DFT results

At the r2SCAN meta-GGA level, Cr2USi2 in I4/mmm shows an average Bader volume of U of 21.1 Å³, an average Bader volume of Cr of 12.9 Å³ and an average Bader volume of Si of 19.0 Å³.

At the r2SCAN meta-GGA level, Cs2AlU3O12 in R-3m shows an average Bader volume of Cs of 38.7 Å³, an average Bader volume of Al of 3.2 Å³, an average Bader volume of U of 14.1 Å³ and an average Bader volume of O of 15.7 Å³.

According to r2SCAN meta-GGA, Co4LaCaSi2 in P-6m2 has an average Bader volume of Ca of 15.6 Å³, an average Bader volume of La of 24.6 Å³, an average Bader volume of Co of 16.4 Å³ and an average Bader volume of Si of 20.4 Å³.

According to r2SCAN meta-GGA, Fe3Mn2V4 in P-3m1 has an average Bader volume of V of 11.1 Å³, an average Bader volume of Mn of 14.2 Å³ and an average Bader volume of Fe of 14.3 Å³.

At the r2SCAN meta-GGA level, thallium(I) metaphosphate in P21/c shows an average Bader volume of Tl of 30.0 Å³, an average Bader volume of P of 2.9 Å³ and an average Bader volume of O of 16.3 Å³.

At the r2SCAN meta-GGA level, Ta3AlB4 in Pmmm shows an average Bader volume of Ta of 13.6 Å³, an average Bader volume of Al of 8.8 Å³ and an average Bader volume of B of 9.2 Å³.

At the r2SCAN meta-GGA level, Sc4SiAsSe2 in P2/m shows an average Bader volume of Sc of 11.3 Å³, an average Bader volume of Si of 29.9 Å³, an average Bader volume of As of 29.8 Å³ and an average Bader volume of Se of 29.8 Å³.

At the r²SCAN+rVV10 level, Bi2Sn2Sr5 in Cmce shows an average Bader volume of Sr of 22.6 Å³, an average Bader volume of Sn of 50.8 Å³ and an average Bader volume of Bi of 59.0 Å³.

According to r2SCAN meta-GGA, FrBiC2O6 in C2/c has an average Bader volume of Fr of 38.6 Å³, an average Bader volume of Bi of 19.0 Å³, an average Bader volume of C of 3.3 Å³ and an average Bader volume of O of 16.2 Å³.

At the r2SCAN meta-GGA level, Zn4PtPd3Sr2 in P-4m2 shows an average Bader volume of Sr of 18.4 Å³, an average Bader volume of Pd of 23.7 Å³, an average Bader volume of Pt of 24.8 Å³ and an average Bader volume of Zn of 15.8 Å³.

According to r²SCAN+U, quadruple perovskite CaCu3Fe4O12 in Im-3 has an average Bader volume of Ca of 11.0 Å³, an average Bader volume of Cu of 8.9 Å³, an average Bader volume of Fe of 7.1 Å³ and an average Bader volume of O of 11.0 Å³.

At the r2SCAN meta-GGA level, Ca2NiB10 in Pbam shows an average Bader volume of Ca of 12.2 Å³, an average Bader volume of Ni of 11.5 Å³ and an average Bader volume of B of 9.4 Å³.

At the r2SCAN meta-GGA level, Fr2In2(Te4O10)(TeO3)2 in P-1 shows an average Bader volume of Fr of 40.7 Å³, an average Bader volume of In of 11.6 Å³, an average Bader volume of Te of 19.6 Å³ and an average Bader volume of O of 16.4 Å³.

At the r2SCAN meta-GGA level, BaGaPaO5 in C2/c shows an average Bader volume of Ba of 25.1 Å³, an average Bader volume of Ga of 9.5 Å³, an average Bader volume of Pa of 15.7 Å³ and an average Bader volume of O of 16.6 Å³.

According to r2SCAN meta-GGA, Lu5Pd2Sb in I4/mcm has an average Bader volume of Lu of 18.1 Å³, an average Bader volume of Pd of 29.4 Å³ and an average Bader volume of Sb of 39.2 Å³.

At the r2SCAN meta-GGA level, CaMg2Al in Cmcm shows an average Bader volume of Ca of 16.7 Å³, an average Bader volume of Mg of 16.0 Å³ and an average Bader volume of Al of 52.1 Å³.

According to r2SCAN meta-GGA, Ir4MnTi3 in P4/mmm has an average Bader volume of Ti of 8.7 Å³, an average Bader volume of Mn of 10.1 Å³ and an average Bader volume of Ir of 20.5 Å³.

At the r2SCAN meta-GGA level, ZnCo4Se8 in F-43m shows an average Bader volume of Zn of 14.7 Å³, an average Bader volume of Co of 10.3 Å³ and an average Bader volume of Se of 24.2 Å³.

At the r²SCAN+rVV10 level, Hg3MgTe4 in Pmn21 shows an average Bader volume of Mg of 7.7 Å³, an average Bader volume of Hg of 29.6 Å³ and an average Bader volume of Te of 44.5 Å³.

According to r²SCAN+rVV10, uzonite (tetraarsenic pentasulfide) has an average Bader volume of As of 22.2 Å³ and an average Bader volume of S of 27.6 Å³.

According to r²SCAN+U, VTiO4 in P2/c has an average Bader volume of Ti of 6.9 Å³, an average Bader volume of V of 6.8 Å³ and an average Bader volume of O of 11.6 Å³.

According to r²SCAN+U, CoSrLiF6 in P21/c has an average Bader volume of Li of 2.9 Å³, an average Bader volume of Sr of 16.7 Å³, an average Bader volume of Co of 7.2 Å³ and an average Bader volume of F of 14.9 Å³.

According to r2SCAN meta-GGA, RhSc3Y in Pmmn has an average Bader volume of Y of 21.3 Å³, an average Bader volume of Sc of 19.3 Å³ and an average Bader volume of Rh of 38.1 Å³.

At the r2SCAN meta-GGA level, AgPt2PdBa6 in R3 shows an average Bader volume of Ba of 37.3 Å³, an average Bader volume of Pd of 45.2 Å³, an average Bader volume of Pt of 45.6 Å³ and an average Bader volume of Ag of 51.0 Å³.